When Mg<sub>3</sub>PN<sub>3</sub> (P6<sub>3</sub>/mmc) (P = 3 GPa) is calculated with PET-OMAD-S+D3(BJ) (machine-learned potential), the mean atomic volume is 12.4 Å^3/atom.
When WCuAl (Imma) is calculated with r2SCAN meta-GGA, the mean atomic volume is 13.3 Å^3/atom.
We ran rSCAN on Cs<sub>2</sub>KCoC<sub>6</sub>N<sub>6</sub> (Fm-3m) and found that its mean atomic volume is 23.6 Å^3/atom.
We ran HSE06 hybrid DFT on the Sc-Ta-Fe compound Sc<sub>2</sub>TaFe<sub>2</sub> (Cmmm) and found that its mean atomic volume is 17.3 Å^3/atom.
We ran r2SCAN meta-GGA on the Ni-In-Sn compound Ni<sub>5</sub>InSn<sub>2</sub> (R3m) (P = 2 GPa) and found that its mean atomic volume is 14.8 Å^3/atom.
When VCo<sub>3</sub>Se<sub>6</sub> (vanadium cobalt selenide) (R-3) is calculated with SevenNet-0 (machine-learned potential), the mean atomic volume is 17.8 Å^3/atom.
When KNaNb<sub>2</sub>O<sub>6</sub> (potassium sodium niobium oxide) (Cm) is calculated with r2SCAN meta-GGA, the mean atomic volume is 12.7 Å^3/atom.
When MgZn<sub>3</sub>Hg<sub>2</sub>S<sub>6</sub> (magnesium zinc mercury sulfide) (P1) is calculated with GGA-PBEsol, the mean atomic volume is 21.6 Å^3/atom.